Calculated properties

Within r²SCAN, ordered W0.5Mo0.5Ru [Cmmm] is found to have a volume of 14.7 Å^3/atom.
BeZn4SeTe4 [Imm2] was studied in DFT-LDA, where its calculated direct band gap equals 1.209 eV.
CdHgZn2S4 (cadmium mercury zinc sulfide) [Cm] (at 4 GPa) was studied in Stillinger-Weber (force field), where its volume equals 21.2 Å^3/atom.
ordered Zr0.5Ti0.5O2 [C2] (-1.5% biaxial strain parallel to (001)) was studied in MS-PBEl (remark: doubtful), where its E_strained − E_unstrained equals 3.452 meV per atom and its average in-plane normal stress (+ tensile, − compressive) equals -3.393 GPa.
Within GGA-PBEsol, SrAgO2 (strontium silver oxide) [P4/mmm] is found to have a D(E) averaged from about 0.2 eV below to about 0.2 eV above EF of 0.154 states/eV per atom, an average Fermi velocity of 8.318 10⁵ m/s, a polycrystalline shear modulus in the Voigt-Reuss-Hill approximation of 51.76 GPa, a modulus of elasticity (Hill average) of 133.6 GPa, an elastic modulus C11 of 274.6 GPa and an elastic modulus C12 of 124.0 GPa.
ZnZr6Sn [P-6m2] was studied in PET-OMAD-S (machine-learned potential), where its B0 equals 100 GPa.
MgPb2Zn2Se5 [I-4m2] was studied in PET-MAD-S 1.6 (machine-learned potential), where its formation energy equals -0.76 eV/atom.
Within r²SCAN, Ra2LaSbO6 [R-3] (uniaxial strain ε = +0.75% along [11-20]) is found to have a volume of 16.7 Å^3/atom.
LaYSc2Au4Al4 [C2/m] (keeping the LaYSc2Au4Ga4 lattice) was studied in HSE, where its D(E) averaged from about 0.4 eV below to about 0.4 eV above EF equals 0.372 states/eV per atom.
Sr2ZnSe2F2 [P-4m2] (on the lattice of Sr2ZnTe2F2) was studied in SevenNet-l3i5 (machine-learned potential), where its lowest optical-branch frequency at the BZ center (negative for an imaginary mode) equals 31.18 cm-1.
SrCaLi2P2 (strontium calcium lithium phosphide) [P-3m1] was studied in PET-MAD-S 1.6 (machine-learned potential) (remark: without LO-TO splitting), where its highest phonon wavenumber at q = 0 (without LO–TO splitting) equals 436 cm-1.
Within r²SCAN+D3(BJ), BiGaSO6 [P312] (remark: without LO-TO splitting) is found to have a highest phonon wavenumber at q = 0 (without LO–TO splitting) of 761 cm-1.